First-principles data

Cs2CeGe3O9 in P6_3/m, no. 176 by r²SCAN -> average Bader charge of Cs 0.89 e, average Bader charge of Ce 2.50 e, average Bader charge of Ge 2.47 e, average Bader charge of O -1.30 e
MgPd4Zn2Sn in P4/mmm by r²SCAN -> Drude plasma frequency 6.74 eV, Fermi-surface rms average of vF 8.72 ×10⁵ m/s, product of resistivity and mean free path 9.74 ×10⁻¹⁶ Ω m², ħω_p,min 6.07 eV, Drude plasma energy (maximum over directions) 7.05 eV, resistivity–mean free path product along the best axis 9.05 ×10⁻¹⁶ Ω m²
Ba3InCmS6 in R-3c, no. 167 by r2SCAN+rVV10 -> average Bader charge of Ba 1.49 e, average Bader charge of In 1.39 e, ⟨q_Bader⟩(Cm) 1.82 e, average Bader charge of S -1.28 e
EuGa in C2/m, no. 12 by r²SCAN -> interband imaginary permittivity ε″ at 0.5 eV 49, interband imaginary permittivity ε″ at 0.75 eV 41, interband imaginary permittivity ε″ at 1 eV 31, interband imaginary permittivity ε″ at 1.25 eV 26, interband imaginary permittivity ε″ at 1.5 eV 24, interband imaginary permittivity ε″ at 2 eV 18
C10H11BrClNO3 in P2_1, no. 4 by HSE06 -> computed electronic band gap 4.76 eV
Cu3Fe2(SeO3)6 in P2_1/c, no. 14 by r2SCAN+U -> shear modulus of elasticity 33.4 GPa, Young's modulus 83.8 GPa, Poisson ratio 0.26, ρ_calc 4.53 g/cc, bulk modulus −V(∂P/∂V) 53.0 GPa, Ranganathan–Ostoja-Starzewski anisotropy index 0.99
Y2Pd2O7 in Fd-3m, no. 227 by r²SCAN -> electron band mass 1.10 m_e
NbPCl10 in P-1, no. 2 by r2SCAN+rVV10 -> effective mass of holes at 6° to the b-axis 2.6 m_e, valence-band hole effective mass at an angle of 6° to the reciprocal axis a* 6.7 m_e, hole effective mass mh* normal to the (001) plane 21 m_e
Rh2S2IBr in Cm, no. 8 by r2SCAN+rVV10 -> heat of formation -0.50 eV atom⁻¹
KCdVCl6 in Cc, no. 9 by r2SCAN+U+rVV10 -> 3p-projected electron count per Cl site in the occupied bands 5.6, DOS-weighted average of E − E_VBM over occupied Cl 3p states -2.18 eV
Mg2InNbN4 in Pmn2_1, no. 31 by r2SCAN shifted to the HSE06 gap -> photon energy hν at the 1 per micron onset of direct absorption 4.15 eV, computed energy difference ΔE (absorption onset minus band gap) 0.46 eV, photon energy hν at the 10 per micron onset of direct absorption 4.56 eV, α_direct at λ = 589 nm 0.00 per μm, limiting efficiency of a 0.5-micrometre-thick solar cell based on the direct absorption spectrum 0.0 %
AuRh(SO4)2 in C2/m, no. 12 by r²SCAN -> r2SCAN Eg w/o SOC 1.36 eV
SrNi10P6 in Pnma, no. 62 by r²SCAN -> ε1 at 633 nm -4.5, imaginary part of the dielectric function at 633 nm 18
Y3NiGa5 in P-62m, no. 189 by r²SCAN -> maximum ρλ over the transport axes 33.1 ×10⁻¹⁶ Ω m²
Rb3KAu2H6 in P-3m1 by r²SCAN -> heat of formation -0.25 eV atom⁻¹
VIr2Pd in Ama2, no. 40 by r²SCAN -> bare Drude plasma energy 3.77 eV, unscreened plasma energy (minimum over polarisation directions) 3.08 eV, opaque-surface solar absorptance α_sol 33 %, visible light transmittance of a 10 nm film 7 %, spectral width of the hyperbolic regime 0.00 eV, ⟨ε2^inter⟩ (800–2500 nm) 58
Ni2GaP in P21/c by r²SCAN -> distance between the nearest nickel and phosphorus atoms 2.21 Å, distance between the nearest nickel and gallium atoms 2.37 Å
Sc4Au2In5 in P2/m, no. 10 by r²SCAN -> position of the reflectivity dip 440 nm, R at the reflectance dip 48 %
NaLa2InSe4 in P2/m, no. 10 by r2SCAN+rVV10 -> average Bader volume of Na 10.9 Å3, average Bader volume of La 22.2 Å3, average Bader volume of In 28.8 Å3, average Bader volume of Se 38.9 Å3
Ca3LaMg4 in P4/mmm, no. 123 by r²SCAN -> maximum ρλ over the transport axes 23.3 ×10⁻¹⁶ Ω m², transport spin polarisation -6 %
Sc2RhSi3 in Cm by r²SCAN -> average Bader charge of Sc 1.53 e, average Bader charge of Rh -1.59 e, average Bader charge of Si -0.49 e
Hg2CdTe2Se in Cmc2_1, no. 36 by r2SCAN+rVV10 -> incompressibility 46 GPa
HfRh6In5 in Cmmm, no. 65 by r²SCAN -> distance between the nearest hafnium and rhodium atoms 2.77 Å, distance between the nearest rhodium and indium atoms 2.77 Å
Ni3RuPt12 in P4/mmm, 99Ru Mössbauer spectrum by r²SCAN -> Ru isomer shift relative to Ru metal -0.44 mm/s, Ru Mössbauer quadrupole coupling constant e²qQ 0.01 mm/s
Cu4Au3Zn2 in P-1 by r²SCAN -> interband imaginary permittivity ε″ at 3 eV 8.2, interband imaginary permittivity ε″ at 5 eV 4.5
NaVF4 in P2_1/c, no. 14 by r2SCAN+U -> electron mass parallel to the b-axis 5.2 m_e
RbCdPuTe3 in Cmcm by r2SCAN+rVV10 -> hole effective mass along [001] 0.33 m_e, mh* (∥ a) 0.85 m_e, hole effective mass along [010] 1.5 m_e
Sr2GaBr in P2_1/m, no. 11 by r2SCAN+rVV10 -> ε1 at 633 nm 2.9, imaginary part of the dielectric function at 633 nm 12
Zr3NiPt2ZnAl2 in Amm2, no. 38 by r²SCAN -> Zn quadrupolar coupling constant CQ (absolute value) 4.26 MHz, position of the highest-frequency peak in the zinc NQR spectrum 1.15 MHz, electric field gradient Vzz at Al -0.68 ×10²¹ V/m², ηQ(Al) 0.57, Al quadrupolar coupling constant CQ (absolute value) 2.41 MHz, position of the highest-frequency peak in the aluminum NQR spectrum 0.685 MHz
Mn2IrS6 in P-1, no. 2 by r2SCAN+rVV10 -> Curie–Weiss temperature -132 K
VMnB4 in P6/mmm, no. 191 by r²SCAN -> 3d-projected electron count per V site in the occupied bands 3.9, occupied V 3d band center relative to the Fermi level -3.46 eV, 3d-projected electron count per Mn site in the occupied bands 5.7, occupied Mn 3d band center relative to the Fermi level -3.26 eV, 2p-projected electron count per B site in the occupied bands 2.6, occupied B 2p band center relative to the Fermi level -6.32 eV
FeNbSe2 in P21/c by r2SCAN+rVV10 -> 3d-projected electron count per Fe site in the occupied bands 6.7, occupied Fe 3d band center relative to the Fermi level -2.83 eV, 4d-projected electron count per Nb site in the occupied bands 4.3, occupied Nb 4d band center relative to the Fermi level -3.01 eV, 4p-projected electron count per Se site in the occupied bands 4.4, occupied Se 4p band center relative to the Fermi level -4.07 eV